Computed values

According to DFT (r2SCAN), MoTa7 (R-3m, No. 166) has a density of states within about 0.2 eV of the Fermi energy of 1.093 states/eV per atom.
At the DFT-LDA level, Ga5Ni2RhRu2 (R-3m, No. 166) (+0.5% [0001] uniaxial strain) shows a density of states within about 0.2 eV of the Fermi energy of 0.409 states/eV per atom, a strain-induced change in total energy of 0.204 meV atom⁻¹ and a σ (uniaxial, tension positive) of 1.127 GPa.
According to hybrid DFT (HSE06), Zr4HfC4As (I4/mmm, No. 139) has a density of states within about 0.2 eV of the Fermi energy of 0.145 states/eV per atom.
According to r2SCAN+rVV10, VPtSe4 (C2/m) (on the lattice of MnPtSe4) has a density of states within about 0.2 eV of the Fermi energy of 0.436 states/eV per atom, a spin polarisation in the vicinity of the Fermi level of 59.57 % and a largest on-site spin moment of 1.559 μ_B.